orthorhombic Ga₃Co₂Ca in Cmcm was studied in SG4, where its average DOS within approximately ±0.4 eV of the Fermi level equals 0.695 states/eV per atom.
Silver incorporated on the nickel sublattice (Ag_{Ni}) in CuAl2-type NiTa₂ (1 of 8 replaced) was studied in r2SCAN, where its average DOS within approximately ±0.4 eV of the Fermi level equals 0.836 states/eV per atom.
Within r2SCAN, tetragonal Sc₂Y₂Ge₂N in I4/mmm is found to have an average DOS within approximately ±0.4 eV of the Fermi level of 0.612 states/eV per atom.
TiS in P63/mmc was studied in r2SCAN, where its average DOS within approximately ±0.4 eV of the Fermi level equals 0.613 states/eV per atom.
Oxygen incorporated on the nitrogen sublattice (O_{N}) (site 1 of 2) in hexagonal Ta₄CN₃ in P6̄m2 (1 of 12 replaced) was studied in MS-B86bl, where its average DOS within approximately ±0.4 eV of the Fermi level equals 0.284 states/eV per atom.
Within PBEsol, bismuth incorporated on the silicon sublattice (Bi_{Si}) in A15 Nb₃Si (x_Bi = 25%) is found to have an average DOS within approximately ±0.4 eV of the Fermi level of 1.001 states/eV per atom.
A neutral ruthenium vacancy defect (Vac_{Ru}) in tetragonal AgRuSrP in P4/nmm (periodic cell with 32 atoms) was studied in r2SCAN, where its average DOS within approximately ±0.4 eV of the Fermi level equals 0.432 states/eV per atom.
A neutral copper antisite on the aluminum site (Cu_{Al}) in cubic AlCu₇ in Fm3̄m (periodic cell with 32 atoms) was studied in MS-B86bl, where its average DOS within approximately ±0.4 eV of the Fermi level equals 0.294 states/eV per atom.
tetragonal Ni₂TaGe₃ in P4/mmm was studied in PBEsol, where its average DOS within approximately ±0.4 eV of the Fermi level equals 0.622 states/eV per atom.
Antimony incorporated on the germanium sublattice (Sb_{Ge}) in tetragonal AlPt₇Ge₂ in I4/mmm (1 of 6 replaced) was studied in r2SCAN+SOC, where its average DOS within approximately ±0.4 eV of the Fermi level equals 0.402 states/eV per atom.
Within PBEsol, ZrRuSb in F-43m is found to have an average DOS within approximately ±0.4 eV of the Fermi level of 1.110 states/eV per atom.
Within PBEsol, the neutral nitrogen interstitial (Nᵢ) in cubic Zn₄WHf in F4̄3m (periodic cell with 24 atoms) is found to have an average DOS within approximately ±0.4 eV of the Fermi level of 0.425 states/eV per atom.